Pb3SnSe3Te (R3m, no. 160), -3% biaxial strain in the (0001) plane; DFT-HSE06 (remark: doubtful: the gap is so narrow that the bands may be crossed or inverted); computed direct band gap: 0.443 eV
NaRbSe (P4/nmm, no. 129); DFT (LDA); computed direct band gap: 1.212 eV